Simulation summary

r²SCAN+SOC gives Ti2GaGe3 (space group Amm2) a density of states N(E) averaged over approximately E_F ± 0.4 eV of 0.329 states/eV per atom. DFT-r2SCAN predicts that the (110) face of Heusler AlPd₂Hf (space group No. 225) (d_slab = 4.5 Å) has a surface energy per unit area of 1.6 J/m2. PET-OMat-S (machine-learned potential) gives the (110) surface of MnRuCoGa (space group F-43m) (8.2 Å film) a surface energy per unit area of 2.0 J/m2. optB88-vdW predicts that Sb substituting for Ge (4-fold site) in Ti2IrGe2 (space group C2/m) (1 in 12) (remark: doubtful: it includes the strain energy of another functional's geometry) has a substitutional energy of 1.3 eV.